Cu8Ge in I4/mmm, -0.5% biaxial strain in the (001) plane; PBEsol; DOS within ~0.2 eV of E_F: 0.285 states/eV per atom; strain-induced change in total energy: 0.324 meV per atom; average in-plane normal stress (+ tensile, − compressive): -0.828 GPa
dhcp Al, +1.5% biaxial strain in the (0001) plane; r2SCAN; lattice constant a: 2.860 Å; cell length c: 9.169 Å; density: 2.759 g/cm³; average nearest-neighbor distance: 2.825 Å; minimum distance from Al to its nearest neighbors: 2.825 Å; longest Al bond length in the first coordination shell: 2.860 Å [experiment: unstrained Al (Fm-3m): density = 2.7 g/cm³ (cast)]
SrCd₂N₂ in P3̄m1, No. 164; r2SCAN; G_Hill: 53.98 GPa; E_Hill: 136.9 GPa; c11: 176.6 GPa; c12: 59.07 GPa; c13: 69.57 GPa; c33: 138.3 GPa
MoSeTe in P3̄m1, No. 164; r2SCAN+D3(BJ); total-energy difference E − E_P1: -47.88 meV per atom
LiNi2As2 in I4/mmm; PBEsol; cell volume per atom: 15 Å³/atom
M'-LuTaO₄; PBEsol; harmonic average of the effective mass of holes over crystal directions: 1.915 mₑ
CoNiCl6 in R-3m; rev-vdW-DF2; magnetization M: 0.1 μB per atom
Eu₂Ni₃ in P3̄m1, No. 164; SevenNet-l3i5 (machine-learned potential) (remark: doubtful: it relaxed to a cell whose proportions differ from the given one's by over 8%); E_form: -0.2 eV atom⁻¹
Co4Cu5 in I4/mmm; PBEsol; DOS within ~0.2 eV of E_F: 0.866 states/eV per atom; spin polarisation of the electronic states near the Fermi level: -63.38 %; maximum site-projected spin moment: 1.568 μB
Zn₅CdSnO₈ in Immm, No. 71; PBEsol; cell volume per atom: 11 Å³/atom
HfRhP in Pnma, No. 62, +3% biaxial strain in the (001) plane; HSE06; cell volume per atom: 15 Å³/atom
Mg₃LiCu₂ in P4/mmm, No. 123; r2SCAN+D3(BJ); calculated electronic band gap: 0.0 eV
KOsO₃ in Pm3̄m, No. 221; SG4; Hill-averaged Poisson ratio: 0.281; longitudinal sound velocity v_l (polycrystalline): 6.799 km s⁻¹; transverse elastic wave velocity in the polycrystal: 3.754 km s⁻¹; Debye temperature derived from elastic moduli: 547.8 K
Rh8Cu in I4/mmm; PBEsol; c33: 415.5 GPa; c44: 167.2 GPa; Hill-averaged Poisson ratio: 0.288; longitudinal sound velocity v_l (polycrystalline): 6.109 km s⁻¹; transverse elastic wave velocity in the polycrystal: 3.334 km s⁻¹; Debye temperature derived from elastic moduli: 466.7 K
Cr₂Ru₃Rh₃Hg₄ in Pmmm, No. 47, on the lattice of Cr2Ru3Rh3Zn4; PBEsol (remark: doubtful); magnetization M: 0.2 μB per atom
Hg₃Zn₃Se₄Te₂ in P3m1, No. 156, +3% biaxial strain in the (0001) plane; PBEsol; cell volume per atom: 28 Å³/atom